Computed values

LiNa2CuSe2 [P-6m2, No. 187], (0001)-plane biaxial strain: +1%, cell clamped out of plane; DFT-PBEsol; mean distance to the nearest neighbour: 2.654 Å; shortest distance from Na to its first shell of neighbours: 3.115 Å; longest distance from Na to its first shell of neighbours: 3.137 Å
SnTe [R-3m], on the lattice of PtTe; PBE+D3(BJ); mean distance to the nearest neighbour: 2.758 Å; mean distance from the Sn site to its 6 nearest neighbours: 2.775 Å
PtPdSi4 [R-3m, No. 166], same cell size and shape as PtPdNi4; DFT-PBE; mean distance to the nearest neighbour: 2.374 Å; mean distance from the Si site to its 8 nearest neighbours: 2.495 Å
Rb5AuSe3 [P-62m, No. 189], same cell size and shape as Rb5AgSe3; DFT-PBE; mean distance to the nearest neighbour: 3.087 Å; mean distance from the Au site to its 3 nearest neighbours: 2.644 Å
YInAl2N4 [R3m], on the lattice of YInGa2N4; DFT-PBEsol; mean distance to the nearest neighbour: 2.222 Å; mean distance from the Al site to its 6 nearest neighbours: 2.176 Å
phase III potassium nitrate, +3% axial strain along [1-100] at fixed cross-section; DFT-PBE; mean distance to the nearest neighbour: 1.588 Å; shortest distance from N to its first shell of neighbours: 1.270 Å; longest distance from N to its first shell of neighbours: 1.272 Å
LuAl3O6 [R3], +2.25% biaxial strain in the (11-20) plane, other dimensions held; DFT-PBE; mean distance to the nearest neighbour: 1.938 Å; shortest distance from Lu to its first shell of neighbours: 2.154 Å; longest distance from Lu to its first shell of neighbours: 2.391 Å
CoPtNi6Si4 [Pm], +1.6% uniaxial strain along [010], other dimensions held; DFT-PBE; mean distance to the nearest neighbour: 2.337 Å; shortest distance from Co to its first shell of neighbours: 2.323 Å; longest distance from Co to its first shell of neighbours: 2.851 Å
HfVSe4 [P2/m, No. 10], same cell size and shape as HfTaSe4; PBE+D3(BJ); mean distance to the nearest neighbour: 2.560 Å; mean distance from the V site to its 6 nearest neighbours: 2.542 Å
molybdenum trisulphide (MoS3), 2D form; DFT-PBEsol; mean distance to the nearest neighbour: 2.189 Å; height between the outermost atoms: 6.150 Å; lattice constant a: 4.448 Å; lattice constant b: 7.541 Å; mean distance from the S site to its first shell of neighbours: 2.264 Å
Heusler VFe2Al, (110)-plane biaxial strain: +2%, cell clamped out of plane; DFT-PBE; mean distance to the nearest neighbour: 2.491 Å; shortest distance from Fe to its first shell of neighbours: 2.490 Å; longest distance from Fe to its first shell of neighbours: 2.529 Å
Pb2TiSnO6 [P4mm, No. 99], -3.6% axial strain along [001] at fixed cross-section; DFT (LDA); mean distance to the nearest neighbour: 2.030 Å; shortest distance from Ti to its first shell of neighbours: 1.784 Å; longest distance from Ti to its first shell of neighbours: 1.936 Å
ordered In0.375Ga0.25Al0.375P [Cm, No. 8], (001)-plane biaxial strain: +1.5%, cell clamped out of plane; DFT (r2SCAN); mean distance to the nearest neighbour: 2.414 Å; shortest distance from Al to its first shell of neighbours: 2.365 Å; longest distance from Al to its first shell of neighbours: 2.446 Å
InAl3NAs3 [Cm, No. 8], (001)-plane biaxial strain: +3%, cell clamped out of plane; DFT-PBEsol; mean distance to the nearest neighbour: 2.206 Å; shortest distance from As to its first shell of neighbours: 2.481 Å; longest distance from As to its first shell of neighbours: 2.703 Å
AuLiTe4 [P2/c, No. 13], same cell size and shape as AuAgTe4; DFT (r2SCAN); mean distance to the nearest neighbour: 2.700 Å; mean distance from the Li site to its 6 nearest neighbours: 3.040 Å
alpha-niobium subcarbide [Pnma, No. 62], (001)-plane biaxial strain: +2.25%, cell clamped out of plane; DFT-PBEsol; mean distance to the nearest neighbour: 2.188 Å; shortest distance from C to its first shell of neighbours: 2.188 Å; longest distance from C to its first shell of neighbours: 2.257 Å
PbSiN2 [P3m1, No. 156], (0001)-plane biaxial strain: +1%, cell clamped out of plane; PBE+D3(BJ); mean distance to the nearest neighbour: 1.893 Å; shortest distance from Pb to its first shell of neighbours: 2.251 Å; longest distance from Pb to its first shell of neighbours: 2.251 Å
MoCoZn2 [P4/mmm, No. 123], sheared by +2.25% between the [001] and [110] axes; DFT-PBE; mean distance to the nearest neighbour: 2.586 Å; shortest distance from Mo to its first shell of neighbours: 2.615 Å; longest distance from Mo to its first shell of neighbours: 2.861 Å
La2ScAlO6 [C2/m, No. 12], (100)-plane biaxial strain: +3%, cell clamped out of plane; DFT (r2SCAN); mean distance to the nearest neighbour: 2.067 Å; shortest distance from La to its first shell of neighbours: 2.439 Å; longest distance from La to its first shell of neighbours: 2.561 Å
HfO2 [I4/m], on the lattice of TiO2; DFT-PBEsol; mean distance to the nearest neighbour: 1.914 Å; mean distance from the Hf site to its 4 nearest neighbours: 1.956 Å
ordered Ba0.5Sr0.5TiO3 [P4/mmm, No. 123], same cell size and shape as BaSrZr2O6; DFT-PBEsol; mean distance to the nearest neighbour: 2.231 Å; mean distance from the Ti site to its 6 nearest neighbours: 2.076 Å
BiSbSe3, 2D form, biaxial in-plane strain ε = +2.25%; DFT-PBEsol; mean distance to the nearest neighbour: 2.867 Å; height between the outermost atoms: 6.753 Å; shortest distance from Bi to its first shell of neighbours: 2.855 Å; longest distance from Bi to its first shell of neighbours: 3.064 Å
NbW2ReSe8 [Pmm2], on the lattice of NbW2ReS8; rev-vdW-DF2; mean distance to the nearest neighbour: 2.507 Å; mean distance from the Se site to its 3 nearest neighbours: 2.515 Å
HfMn4Al8 [I4/mmm, No. 139], sheared by +0.75% between the [110] and [001] axes; DFT-PBE; mean distance to the nearest neighbour: 2.548 Å; shortest distance from Al to its first shell of neighbours: 2.501 Å; longest distance from Al to its first shell of neighbours: 3.154 Å